V2S2SeTe in P3m1, point defect Sc_V (next to 3 Se and 3 Te), 25% Sc / PBE+D3(BJ) / density of states within about 0.4 eV of the Fermi level: 0.545 states/eV per atom / spin polarisation near the Fermi level: -23.34 % / net spin moment of the cell: 2.388 μB / largest spin moment on one atom: 0.888 μB
GeSi5 in P3m1, (11-20)-oriented surface, 3.9 Å film, hydrogen-capped / optB88-vdW / ionization energy: 5.29 eV